Computed values

Crystal & Symmetry & Theory & Heat of formation [eV per atom] \\
\hline
Na2ZnSiSe4 & I-4 & r²SCAN+rVV10 & -0.9 \\
tetragonal AgThAsO & No. 129 & r²SCAN & -2.0 \\
trigonal Bi2Au3Na3 & No. 164 & r²SCAN & -0.2 \\
GaAsP2O8 & C2 & r²SCAN & -2.1 \\
Tl4SnTe2Se & I4cm & r²SCAN & -0.4 \\
L12 Au3Ag & No. 221 & r²SCAN & -0.1 \\
Li3CoN2 & P-4m2 & r²SCAN & -0.4 \\
triclinic RbB2F7 & No. 2 & r²SCAN+rVV10 & -3.2 \\